Simulation summary

- amorphous Ga2O3, O atom (bonded to 3 Ga; 3.95 Å from the defect) at interstitial H (charge +1; as a hydroxyl; nearest metals Ga at 2.4 Å, Ga at 2.5 Å, Ga at 3.0 Å, Ga at 3.1 Å and Ga at 3.2 Å): r2SCAN meta-GGA (remark: not checked against measurements; a learned potential made the glass; without the cell's charged background, about 0.2 eV higher per unit of positive charge; with the core hole its sign may differ) O 1s binding energy shift in the initial-state approximation, relative to the O mean in the pristine film 0.76 eV, O 1s binding energy shift without final-state effects, relative to the same atom in the absence of the defect 0.29 eV
- near-interface Ge vacancy in GeO2/Ge(001), 0.9 Å into the Ge from interface 1, at a site bonded to 2 Ge + 2 O: HSE06 hybrid DFT (remark: one site in one model; the carrier is trapped on other atoms nearby) total spin magnetic moment (q = -1) 1 μB, smallest O-Ge spacing across the vacancy for defect charge -1 1.78 Å, maximum on-site spin moment from Hirshfeld partitioning, on Ge, charge state -1 0.46 μB
- M-phase (P21/c) ZrO2 (010) film with 6 layers of metal ions and vacuum on both sides, each surface carrying 2 added H2O per 27 Å²: r²SCAN+rVV10 (remark: not checked against measurements) ⟨q_Bader⟩ of cations in cation layer 1 (surface layer = 1, average of both faces) 2.70 e, ⟨q_Bader⟩ of cations in cation layer 2 (surface layer = 1, average of both faces) 2.67 e, ⟨q_Bader⟩ of cations in cation layer 3 (surface layer = 1, average of both faces) 2.67 e
- AlH(CH3)2* dissociation to AlH(CH3)* + CH3* on Ir-precovered IrAl(110) (Al/Ir termination, 15.6 Ir adatoms nm⁻²), slab area 1.02 × 10⁻¹⁴ cm² per cell: harmonic transition-state theory on r²SCAN+rVV10//rev-vdW-DF2 (remark: the same calculation in rev-vdW-DF2 missed its lab check on clean surfaces' barriers; further bonds break past the saddle) log10 of the reaction probability per incident gas molecule at 300 °C 0.0